Relaxed structures from a DFT study of N on O's site next to Y on Hf's site in HfO2 (Pca21)

They can include metastable forms and reference structures, such as a clean host or a free molecule. Learned potentials proposed many of the starting structures, and made any amorphous part.

A periodic cell (Hf47NO95Y, charge +2), relaxed in HSE06:
144
Lattice="-5.245 -10.0681 5.0615 -5.245 5.0341 -10.1229 5.245 -5.0341 -10.1229" pbc="T T T"
Y -0.071 -1.137 -17.793
O -1.336 -4.835 -16.466
O -1.366 0.239 -16.457
O -2.753 -2.787 -15.748
Hf -2.422 -6.216 -15.182
Hf -2.562 -0.764 -15.193
Hf 0.238 -4.033 -15.118
N -1.485 -2.564 -15.083
O -3.852 -5.257 -13.908
O -1.217 -4.91 -13.866
O -3.877 -0.108 -13.851
O -1.211 0.197 -13.905
O -1.866 -2.311 -13.717
O -1.917 -7.225 -13.38
O -4.48 -2.851 -13.393
O 0.7 -2.848 -13.408
O -4.556 -7.912 -13.347
Hf -2.769 -8.89 -12.631
Hf -0.17 -6.265 -12.599
Hf -5.428 -6.246 -12.621
Hf -2.831 -3.97 -12.614
Hf 2.458 -3.846 -12.635
Hf -0.092 -1.13 -12.634
Hf -2.801 1.254 -12.582
O -1.385 -9.871 -11.369
O -4.037 -5.222 -11.386
O 1.203 -5.205 -11.387
O -1.426 -4.879 -11.361
O 3.834 -4.836 -11.41
O -4.028 -0.185 -11.377
O -1.403 0.169 -11.407
O -3.964 -10.198 -11.318
O -0.758 -2.224 -10.98
O -3.343 -2.853 -10.905
O 1.898 -2.844 -10.853
O -3.325 -7.852 -10.84
O -5.947 -7.185 -10.813
O -0.701 -7.217 -10.802
O -5.961 -2.185 -10.845
O -3.328 2.193 -10.829
Hf -2.461 -11.235 -10.119
Hf 0.182 -8.909 -10.098
Hf -5.028 -8.85 -10.106
Hf -2.45 -6.209 -10.08
Hf 2.792 -6.203 -10.108
Hf -5.092 -3.865 -10.112
Hf 0.148 -3.862 -10.13
Hf -2.461 -1.183 -10.134
Hf -5.082 1.171 -10.128
O -3.841 -5.224 -8.857
O 1.373 -5.232 -8.858
O -6.471 -4.839 -8.859
O 3.948 -4.748 -8.925
O -3.841 -0.26 -8.863
O -6.475 0.163 -8.879
O -1.228 0.193 -8.882
O -3.83 -10.247 -8.822
O -1.215 -9.88 -8.838
O -1.219 -4.836 -8.847
O 0.718 -2.833 -8.353
O -1.893 -2.193 -8.355
O -4.53 2.04 -8.364
O -1.918 -12.23 -8.298
O -4.519 -7.885 -8.293
O -7.158 -7.183 -8.297
O -1.899 -7.201 -8.281
O 3.304 -7.231 -8.328
O -4.529 -2.888 -8.314
O -7.15 -2.174 -8.317
O 0.741 -7.919 -8.243
Hf 2.526 -8.945 -7.675
Hf -0.162 -11.23 -7.567
Hf -2.774 -8.883 -7.569
Hf -5.409 -6.187 -7.591
Hf -0.165 -6.214 -7.606
Hf -8.049 -3.851 -7.597
Hf -2.781 -3.867 -7.585
Hf 2.444 -3.833 -7.647
Hf -5.395 -1.201 -7.609
Hf -0.177 -1.148 -7.617
Hf -2.819 1.162 -7.62
O -4.032 -10.249 -6.311
O 1.241 -10.097 -6.306
O -1.418 -9.879 -6.299
O -9.271 -5.2 -6.333
O -4.019 -5.235 -6.324
O 1.181 -5.171 -6.344
O -1.403 -4.866 -6.317
O -6.642 -4.818 -6.326
O -3.972 -0.248 -6.329
O -1.411 0.203 -6.334
O -0.701 -12.204 -5.759
O -3.288 -7.904 -5.758
O -5.946 -7.202 -5.794
O -0.562 -7.211 -5.755
O -3.308 -2.884 -5.778
O -8.595 -2.797 -5.82
O -5.931 -2.162 -5.77
O -0.707 -2.158 -5.819
O -3.562 2.26 -5.848
O 1.936 -2.908 -5.738
Hf 0.169 -13.905 -5.063
Hf -7.672 -6.178 -5.062
Hf -5.056 -3.868 -5.058
Hf -2.429 -1.192 -5.071
Hf -2.468 -11.247 -5.047
Hf -5.073 -8.865 -5.047
Hf 0.098 -8.942 -4.973
Hf -2.433 -6.205 -5.044
Hf 0.114 -3.799 -5.031
O -3.845 -10.243 -3.798
O -1.221 -9.887 -3.778
O -3.812 -5.235 -3.795
O -9.014 -5.139 -3.848
O -6.425 -4.857 -3.788
O -1.209 -4.858 -3.785
O -3.837 -0.212 -3.785
O -1.236 0.193 -3.807
O -7.182 -7.198 -3.25
O -1.885 -7.239 -3.261
O -1.902 -2.19 -3.273
O -1.939 -12.197 -3.222
O -4.546 -7.894 -3.248
O -4.535 -2.877 -3.243
O 0.7 -2.818 -3.242
Hf -2.809 -8.897 -2.512
Hf -5.423 -6.212 -2.516
Hf -0.176 -6.219 -2.506
Hf -2.791 -3.863 -2.52
Hf -0.181 -1.143 -2.518
O -4.037 -10.274 -1.267
O -1.418 -9.878 -1.259
O -4.035 -5.235 -1.255
O -1.419 -4.867 -1.271
O -3.36 -7.899 -0.732
O -6.025 -7.234 -0.728
O -3.339 -2.863 -0.717
O -0.707 -2.157 -0.712
Hf -2.468 -11.24 0.01
Hf -5.092 -8.9 0.001
Hf -2.463 -6.231 -0.012
O -3.85 -10.24 1.259
O -3.837 -5.25 1.267
O -4.553 -7.882 1.805

A periodic cell (Hf47NO95Y, charge +1, net moment 1 μB), relaxed in HSE06:
144
Lattice="-5.245 -10.0681 5.0615 -5.245 5.0341 -10.1229 5.245 -5.0341 -10.1229" pbc="T T T"
Y -0.106 -1.164 -17.747
O -1.374 -4.927 -16.509
O -1.381 0.251 -16.396
O -2.518 -2.74 -15.979
N -1.213 -2.445 -15.767
Hf -2.445 -6.202 -15.183
Hf 0.239 -4.014 -15.174
Hf -2.482 -0.86 -15.049
O -3.859 -5.213 -13.927
O -1.23 -4.833 -13.923
O -1.193 0.262 -13.874
O -3.876 -0.082 -13.83
O -4.471 -2.8 -13.506
O -4.544 -7.896 -13.355
O -1.919 -7.192 -13.383
O 0.696 -2.867 -13.418
O -1.947 -2.08 -13.29
Hf -2.789 -3.831 -12.654
Hf -2.77 -8.88 -12.634
Hf -5.414 -6.234 -12.614
Hf -0.176 -6.226 -12.633
Hf 2.45 -3.857 -12.65
Hf -0.163 -1.185 -12.624
Hf -2.794 1.259 -12.568
O -1.386 -9.864 -11.369
O -4.031 -5.193 -11.402
O 1.212 -5.216 -11.392
O -1.407 -4.836 -11.393
O 3.844 -4.826 -11.409
O -4.036 -0.174 -11.365
O -1.405 0.2 -11.369
O -3.958 -10.193 -11.322
O -3.324 -7.838 -10.85
O -3.346 -2.853 -10.863
O 1.915 -2.868 -10.855
O -5.955 -2.198 -10.877
O -5.938 -7.173 -10.805
O -0.698 -7.2 -10.833
O -0.688 -2.175 -10.826
O -3.331 2.204 -10.819
Hf -2.462 -11.226 -10.113
Hf -5.027 -8.851 -10.106
Hf 0.173 -8.896 -10.114
Hf -2.442 -6.183 -10.114
Hf 2.8 -6.207 -10.128
Hf -5.083 -3.875 -10.118
Hf 0.167 -3.871 -10.112
Hf -2.453 -1.181 -10.131
Hf -5.081 1.182 -10.124
O -3.834 -5.233 -8.865
O -6.466 -4.843 -8.858
O -1.215 -4.843 -8.856
O 3.958 -4.77 -8.905
O -3.836 -0.268 -8.857
O -6.46 0.13 -8.907
O -1.225 0.196 -8.86
O -3.841 -10.253 -8.825
O -1.212 -9.882 -8.838
O 1.389 -5.245 -8.843
O 3.327 -7.287 -8.44
O -4.516 2.038 -8.36
O -1.917 -12.233 -8.296
O -4.516 -7.877 -8.292
O 0.752 -7.924 -8.272
O -7.165 -7.169 -8.287
O -1.889 -7.21 -8.307
O -4.534 -2.913 -8.3
O 0.723 -2.864 -8.314
O -7.147 -2.194 -8.345
O -1.908 -2.186 -8.316
Hf 2.536 -8.979 -7.736
Hf -0.169 -11.237 -7.568
Hf -2.792 -8.889 -7.575
Hf -5.408 -6.189 -7.59
Hf -0.152 -6.226 -7.602
Hf -8.047 -3.852 -7.598
Hf -2.777 -3.876 -7.588
Hf 2.461 -3.864 -7.6
Hf -5.396 -1.224 -7.611
Hf -0.177 -1.171 -7.607
Hf -2.803 1.156 -7.625
O -4.039 -10.251 -6.305
O 1.224 -10.048 -6.323
O -1.444 -9.9 -6.3
O -9.269 -5.197 -6.33
O -4.011 -5.239 -6.327
O 1.231 -5.238 -6.285
O -1.383 -4.871 -6.326
O -6.643 -4.818 -6.323
O -3.979 -0.249 -6.333
O -1.41 0.195 -6.325
O -3.292 -7.902 -5.76
O -5.943 -7.197 -5.787
O -0.584 -7.237 -5.787
O -3.304 -2.893 -5.774
O -8.604 -2.786 -5.832
O -5.933 -2.181 -5.764
O -0.701 -2.167 -5.8
O -3.501 2.242 -5.838
O -0.693 -12.197 -5.748
O 1.927 -2.884 -5.749
Hf 0.164 -13.913 -5.053
Hf -5.078 -8.883 -5.056
Hf -7.674 -6.172 -5.055
Hf -2.43 -6.208 -5.052
Hf -5.056 -3.868 -5.058
Hf -2.427 -1.203 -5.069
Hf -2.491 -11.268 -5.043
Hf 0.037 -8.973 -4.982
Hf 0.153 -3.823 -5.041
O -3.854 -10.256 -3.789
O -1.248 -9.903 -3.766
O -3.81 -5.237 -3.799
O -9.019 -5.139 -3.836
O -1.205 -4.86 -3.798
O -6.428 -4.847 -3.784
O -3.842 -0.223 -3.794
O -1.238 0.194 -3.806
O -1.878 -7.247 -3.274
O -1.907 -2.183 -3.267
O -1.933 -12.222 -3.214
O -4.544 -7.895 -3.248
O -7.176 -7.196 -3.249
O -4.543 -2.87 -3.245
O 0.707 -2.809 -3.25
Hf -2.82 -8.9 -2.515
Hf -5.421 -6.214 -2.518
Hf -0.167 -6.202 -2.52
Hf -2.797 -3.857 -2.528
Hf -0.175 -1.143 -2.527
O -4.042 -10.27 -1.263
O -1.422 -9.876 -1.259
O -4.037 -5.232 -1.266
O -1.422 -4.869 -1.288
O -0.703 -2.164 -0.75
O -3.362 -7.903 -0.739
O -6.01 -7.224 -0.726
O -3.342 -2.87 -0.731
Hf -2.465 -11.237 0.011
Hf -5.098 -8.899 -0.001
Hf -2.455 -6.242 -0.037
O -3.842 -5.276 1.243
O -3.847 -10.233 1.257
O -4.558 -7.887 1.807

A periodic cell (Hf47NO95Y), relaxed in HSE06:
144
Lattice="-5.245 -10.0681 5.0615 -5.245 5.0341 -10.1229 5.245 -5.0341 -10.1229" pbc="T T T"
Y -0.163 -1.213 -17.697
O -1.405 -4.98 -16.496
O -1.389 0.294 -16.386
O -2.636 -2.799 -15.961
N -1.166 -2.444 -15.901
Hf -2.456 -6.216 -15.175
Hf 0.166 -3.935 -15.18
Hf -2.441 -0.944 -15.088
O -3.86 -5.221 -13.92
O -1.241 -4.837 -13.914
O -3.865 -0.116 -13.862
O -1.181 0.231 -13.881
O -4.494 -2.823 -13.462
O -4.545 -7.89 -13.356
O -1.916 -7.2 -13.373
O 0.69 -2.864 -13.396
O -1.96 -2.077 -13.24
Hf 2.443 -3.858 -12.661
Hf -2.789 -3.829 -12.652
Hf -2.78 -8.889 -12.634
Hf -5.411 -6.226 -12.617
Hf -0.173 -6.22 -12.643
Hf -0.165 -1.183 -12.621
Hf -2.792 1.227 -12.6
O -1.386 -9.862 -11.369
O -4.031 -5.193 -11.396
O 1.209 -5.21 -11.396
O -1.404 -4.832 -11.389
O 3.847 -4.826 -11.419
O -4.033 -0.179 -11.376
O -1.403 0.207 -11.369
O -3.966 -10.188 -11.322
O 1.918 -2.868 -10.851
O -5.95 -2.191 -10.87
O -3.326 2.197 -10.852
O -3.325 -7.838 -10.845
O -5.931 -7.16 -10.802
O -0.696 -7.195 -10.827
O -3.338 -2.863 -10.836
O -0.681 -2.163 -10.806
Hf -2.466 -11.22 -10.116
Hf -5.036 -8.852 -10.107
Hf 0.182 -8.89 -10.106
Hf -2.441 -6.183 -10.114
Hf 2.797 -6.198 -10.15
Hf -5.083 -3.87 -10.114
Hf 0.167 -3.869 -10.112
Hf -2.45 -1.18 -10.13
Hf -5.08 1.184 -10.134
O -3.835 -5.237 -8.86
O 1.384 -5.243 -8.854
O -6.466 -4.848 -8.855
O -1.216 -4.84 -8.853
O 3.95 -4.775 -8.903
O -3.832 -0.27 -8.858
O -6.442 0.139 -8.889
O -1.222 0.194 -8.855
O -3.834 -10.251 -8.824
O -1.208 -9.88 -8.837
O 3.311 -7.292 -8.504
O -4.487 2.064 -8.406
O -1.92 -12.233 -8.302
O -4.519 -7.882 -8.284
O 0.742 -7.92 -8.27
O -7.159 -7.188 -8.302
O -1.892 -7.207 -8.3
O -4.539 -2.916 -8.294
O 0.719 -2.862 -8.312
O -7.147 -2.203 -8.347
O -1.912 -2.183 -8.31
Hf 2.554 -8.936 -7.683
Hf -0.163 -11.233 -7.567
Hf -2.789 -8.889 -7.574
Hf -5.412 -6.196 -7.586
Hf -0.145 -6.223 -7.601
Hf -8.048 -3.856 -7.594
Hf -2.781 -3.875 -7.587
Hf 2.462 -3.863 -7.603
Hf -5.399 -1.22 -7.597
Hf -0.18 -1.174 -7.598
Hf -2.816 1.158 -7.62
O -4.036 -10.249 -6.303
O 1.203 -10.09 -6.318
O -1.439 -9.895 -6.3
O -9.278 -5.207 -6.334
O -4.011 -5.24 -6.325
O 1.244 -5.236 -6.302
O -1.382 -4.87 -6.326
O -6.654 -4.836 -6.322
O -4.012 -0.214 -6.333
O -1.421 0.196 -6.324
O -3.289 -7.902 -5.756
O -5.937 -7.197 -5.78
O -0.579 -7.23 -5.776
O -3.313 -2.883 -5.781
O 1.916 -2.861 -5.768
O -8.606 -2.804 -5.83
O -5.943 -2.207 -5.763
O -0.709 -2.168 -5.793
O -3.5 2.261 -5.84
O -0.695 -12.207 -5.75
Hf -5.078 -8.885 -5.052
Hf -2.426 -6.208 -5.052
Hf -5.061 -3.876 -5.057
Hf 0.167 -3.833 -5.052
Hf -2.453 -1.186 -5.069
Hf 0.161 -13.928 -5.046
Hf -2.482 -11.267 -5.044
Hf 0.066 -8.968 -4.986
Hf -7.689 -6.188 -5.049
O -3.848 -10.255 -3.786
O -1.239 -9.893 -3.773
O -3.807 -5.239 -3.796
O -9.017 -5.137 -3.838
O -6.427 -4.853 -3.783
O -1.202 -4.853 -3.799
O -3.849 -0.215 -3.792
O -1.238 0.196 -3.812
O -1.885 -7.236 -3.27
O -4.544 -2.871 -3.253
O 0.711 -2.823 -3.263
O -1.915 -2.177 -3.273
O -1.931 -12.215 -3.213
O -4.542 -7.893 -3.245
O -7.167 -7.201 -3.248
Hf -2.817 -8.894 -2.516
Hf -5.42 -6.211 -2.516
Hf -0.165 -6.2 -2.525
Hf -2.797 -3.853 -2.529
Hf -0.175 -1.152 -2.54
O -4.047 -10.257 -1.264
O -1.424 -9.87 -1.26
O -4.037 -5.229 -1.26
O -1.425 -4.867 -1.283
O -3.353 -2.857 -0.755
O -0.708 -2.173 -0.781
O -3.358 -7.893 -0.736
O -6.007 -7.221 -0.726
Hf -2.461 -11.237 0.008
Hf -5.098 -8.893 -0.001
Hf -2.452 -6.229 -0.017
O -3.845 -10.235 1.256
O -3.826 -5.253 1.259
O -4.555 -7.884 1.802

A periodic cell (Hf47NO95Y, charge +2), relaxed in DD-r2SCAN (21.2% exact exchange):
144
Lattice="-5.2256 -10.0338 5.043 -5.2256 5.0169 -10.086 5.2256 -5.0169 -10.086" pbc="T T T"
Y -0.068 -1.142 -17.722
O -1.326 -4.814 -16.407
O -1.356 0.241 -16.394
O -2.76 -2.789 -15.679
Hf -2.414 -6.196 -15.127
Hf 0.236 -4.023 -15.064
Hf -2.556 -0.763 -15.141
N -1.484 -2.559 -15.026
O -3.839 -5.243 -13.857
O -1.215 0.201 -13.854
O -1.216 -4.891 -13.817
O -3.869 -0.116 -13.805
O -1.858 -2.299 -13.657
O 0.695 -2.846 -13.352
O -4.543 -7.891 -13.287
O -1.914 -7.195 -13.319
O -4.464 -2.847 -13.332
Hf -2.757 -8.863 -12.586
Hf -5.404 -6.222 -12.576
Hf -0.167 -6.243 -12.554
Hf -2.814 -3.958 -12.567
Hf 2.451 -3.837 -12.588
Hf -0.091 -1.127 -12.589
Hf -2.788 1.245 -12.538
O 3.831 -4.815 -11.368
O -1.388 0.172 -11.365
O -3.943 -10.165 -11.276
O -1.371 -9.833 -11.328
O -4.012 -5.212 -11.344
O 1.209 -5.195 -11.346
O -1.41 -4.859 -11.321
O -4.002 -0.193 -11.339
O -3.322 -2.852 -10.853
O -0.749 -2.213 -10.931
O -3.304 -7.833 -10.787
O -5.917 -7.154 -10.763
O 1.899 -2.842 -10.802
O -5.93 -2.172 -10.794
O -3.306 2.174 -10.778
O -0.69 -7.186 -10.749
Hf -2.45 -11.195 -10.082
Hf 0.182 -8.882 -10.062
Hf -5.009 -8.821 -10.069
Hf 2.783 -6.182 -10.071
Hf -5.071 -3.855 -10.076
Hf 0.15 -3.853 -10.092
Hf -2.45 -1.179 -10.097
Hf -5.061 1.161 -10.094
Hf -2.44 -6.186 -10.044
O 3.929 -4.729 -8.89
O -1.228 0.196 -8.85
O -3.822 -10.218 -8.792
O -1.216 -9.842 -8.807
O -3.832 -5.212 -8.825
O 1.364 -5.22 -8.827
O -6.453 -4.819 -8.828
O -1.22 -4.815 -8.815
O -3.831 -0.268 -8.834
O -6.456 0.165 -8.849
O -1.916 -12.183 -8.257
O -7.137 -7.152 -8.255
O 3.28 -7.2 -8.282
O -4.518 -2.887 -8.271
O 0.711 -2.83 -8.312
O -7.129 -2.161 -8.274
O -1.889 -2.179 -8.312
O -4.52 2.017 -8.325
O -4.509 -7.868 -8.25
O 0.73 -7.902 -8.2
O -1.9 -7.17 -8.238
Hf 2.515 -8.917 -7.645
Hf -5.387 -6.165 -7.563
Hf -0.164 -6.192 -7.578
Hf -2.77 -3.856 -7.557
Hf -8.017 -3.842 -7.57
Hf 2.437 -3.822 -7.618
Hf -5.374 -1.196 -7.582
Hf -0.173 -1.144 -7.588
Hf -2.806 1.154 -7.595
Hf -0.159 -11.192 -7.539
Hf -2.762 -8.857 -7.542
O -4.008 -10.222 -6.29
O 1.245 -10.075 -6.282
O -1.402 -9.84 -6.278
O -9.227 -5.191 -6.311
O -3.996 -5.224 -6.301
O 1.181 -5.155 -6.326
O -6.609 -4.798 -6.304
O -1.391 -4.844 -6.294
O -3.95 -0.251 -6.307
O -1.399 0.207 -6.311
O -5.915 -7.171 -5.76
O -8.555 -2.799 -5.788
O -0.696 -2.143 -5.786
O -3.548 2.251 -5.822
O -0.69 -12.157 -5.726
O -3.268 -7.886 -5.725
O -0.554 -7.178 -5.721
O -3.287 -2.881 -5.744
O 1.936 -2.907 -5.703
O -5.901 -2.148 -5.737
Hf -2.419 -1.188 -5.051
Hf 0.17 -13.863 -5.044
Hf -2.456 -11.206 -5.03
Hf 0.107 -8.91 -4.959
Hf -5.053 -8.838 -5.03
Hf -7.644 -6.157 -5.045
Hf -2.424 -6.184 -5.026
Hf -5.037 -3.858 -5.039
Hf 0.112 -3.789 -5.013
O -3.835 -10.214 -3.785
O -1.217 -9.846 -3.767
O -3.804 -5.225 -3.781
O -8.983 -5.126 -3.835
O -6.406 -4.837 -3.775
O -1.212 -4.837 -3.771
O -3.829 -0.219 -3.772
O -1.237 0.197 -3.792
O -1.937 -12.148 -3.198
O -4.534 -7.876 -3.225
O -7.161 -7.168 -3.227
O -1.883 -7.207 -3.237
O -4.523 -2.877 -3.219
O 0.692 -2.82 -3.215
O -1.9 -2.177 -3.248
Hf -2.795 -8.869 -2.504
Hf -5.4 -6.191 -2.508
Hf -0.174 -6.197 -2.498
Hf -2.779 -3.854 -2.511
Hf -0.177 -1.14 -2.508
O -4.013 -10.246 -1.263
O -1.403 -9.839 -1.256
O -4.012 -5.224 -1.252
O -1.404 -4.846 -1.267
O -3.338 -7.882 -0.717
O -5.995 -7.204 -0.715
O -3.318 -2.863 -0.701
O -0.695 -2.144 -0.694
Hf -2.457 -11.201 0.009
Hf -5.072 -8.873 0.001
Hf -2.452 -6.209 -0.011
O -3.842 -10.214 1.254
O -3.829 -5.239 1.262
O -4.541 -7.864 1.81

A periodic cell (Hf47NO95Y, charge +1, net moment 1 μB), relaxed in DD-r2SCAN (21.2% exact exchange):
144
Lattice="-5.2256 -10.0338 5.043 -5.2256 5.0169 -10.086 5.2256 -5.0169 -10.086" pbc="T T T"
Y -0.104 -1.162 -17.68
O -1.362 -4.907 -16.449
O -1.373 0.253 -16.334
O -2.531 -2.747 -15.894
N -1.219 -2.443 -15.702
Hf -2.437 -6.178 -15.127
Hf 0.237 -4.007 -15.12
Hf -2.48 -0.855 -14.996
O -3.849 -5.199 -13.874
O -1.232 -4.81 -13.872
O -3.871 -0.087 -13.783
O -1.198 0.268 -13.824
O 0.688 -2.862 -13.361
O -4.46 -2.796 -13.44
O -4.533 -7.874 -13.294
O -1.917 -7.159 -13.321
O -1.944 -2.065 -13.233
Hf -2.759 -8.849 -12.587
Hf -5.392 -6.208 -12.569
Hf -0.175 -6.202 -12.585
Hf -2.775 -3.818 -12.606
Hf 2.441 -3.844 -12.602
Hf -0.161 -1.176 -12.578
Hf -2.783 1.253 -12.524
O -4.008 -5.18 -11.359
O 1.216 -5.202 -11.351
O -1.393 -4.813 -11.351
O 3.838 -4.802 -11.367
O -3.938 -10.158 -11.28
O -1.374 -9.824 -11.328
O -4.012 -0.179 -11.326
O -1.391 0.206 -11.329
O -3.305 -7.817 -10.796
O -0.689 -7.167 -10.78
O -5.91 -7.14 -10.755
O -3.326 -2.851 -10.809
O 1.914 -2.862 -10.804
O -5.926 -2.181 -10.823
O -0.679 -2.159 -10.776
O -3.31 2.187 -10.766
Hf -2.454 -11.185 -10.075
Hf 0.172 -8.866 -10.075
Hf -5.011 -8.82 -10.067
Hf -2.434 -6.158 -10.076
Hf 2.789 -6.182 -10.089
Hf -5.064 -3.863 -10.08
Hf 0.167 -3.858 -10.074
Hf -2.443 -1.174 -10.095
Hf -5.062 1.174 -10.088
O 3.937 -4.746 -8.871
O -6.442 0.136 -8.875
O -3.836 -10.222 -8.793
O -1.216 -9.841 -8.806
O -3.826 -5.22 -8.832
O 1.377 -5.23 -8.812
O -6.45 -4.819 -8.827
O -1.217 -4.819 -8.823
O -3.828 -0.273 -8.827
O -1.226 0.201 -8.828
O 3.303 -7.251 -8.391
O -1.916 -12.183 -8.254
O -1.89 -7.176 -8.262
O -4.524 -2.911 -8.256
O 0.714 -2.858 -8.271
O -7.127 -2.179 -8.302
O -1.907 -2.17 -8.273
O -4.509 2.019 -8.318
O -4.507 -7.856 -8.248
O 0.74 -7.903 -8.227
O -7.145 -7.135 -8.244
Hf 2.524 -8.945 -7.7
Hf -5.388 -6.164 -7.561
Hf -0.151 -6.2 -7.573
Hf -2.766 -3.863 -7.559
Hf -8.017 -3.841 -7.57
Hf 2.452 -3.849 -7.571
Hf -5.376 -1.217 -7.584
Hf -0.175 -1.163 -7.579
Hf -2.791 1.151 -7.598
Hf -0.167 -11.195 -7.54
Hf -2.78 -8.859 -7.546
O -4.015 -10.22 -6.282
O 1.226 -10.026 -6.297
O -1.43 -9.858 -6.279
O -9.227 -5.186 -6.307
O -3.989 -5.225 -6.303
O 1.229 -5.219 -6.266
O -6.611 -4.795 -6.301
O -1.372 -4.846 -6.302
O -3.957 -0.253 -6.312
O -1.399 0.202 -6.302
O -5.913 -7.163 -5.752
O -0.576 -7.201 -5.751
O -8.565 -2.784 -5.8
O -0.691 -2.149 -5.766
O -3.489 2.234 -5.81
O -0.684 -12.148 -5.715
O -3.274 -7.881 -5.726
O -3.284 -2.889 -5.739
O 1.926 -2.88 -5.713
O -5.904 -2.165 -5.729
Hf 0.164 -13.866 -5.034
Hf -2.48 -11.225 -5.024
Hf -5.059 -8.853 -5.037
Hf 0.044 -8.94 -4.965
Hf -2.422 -6.184 -5.034
Hf -7.647 -6.149 -5.037
Hf -5.038 -3.856 -5.038
Hf 0.149 -3.81 -5.021
Hf -2.418 -1.196 -5.049
O -3.845 -10.224 -3.775
O -1.246 -9.86 -3.755
O -3.804 -5.225 -3.784
O -8.99 -5.123 -3.823
O -6.411 -4.824 -3.77
O -1.21 -4.835 -3.783
O -3.834 -0.228 -3.781
O -1.241 0.201 -3.792
O -1.932 -12.17 -3.189
O -4.534 -7.874 -3.223
O -7.158 -7.163 -3.225
O -1.879 -7.212 -3.248
O -4.532 -2.867 -3.219
O 0.698 -2.806 -3.222
O -1.906 -2.166 -3.241
Hf -2.808 -8.87 -2.506
Hf -5.401 -6.189 -2.509
Hf -0.167 -6.177 -2.509
Hf -2.786 -3.845 -2.517
Hf -0.174 -1.136 -2.516
O -4.019 -10.239 -1.259
O -1.409 -9.835 -1.256
O -4.015 -5.219 -1.26
O -1.409 -4.844 -1.282
O -3.342 -7.882 -0.723
O -5.983 -7.192 -0.712
O -3.322 -2.866 -0.715
O -0.693 -2.147 -0.731
Hf -2.456 -11.196 0.011
Hf -5.079 -8.869 0
Hf -2.446 -6.216 -0.034
O -3.834 -5.259 1.242
O -3.841 -10.203 1.253
O -4.546 -7.865 1.812
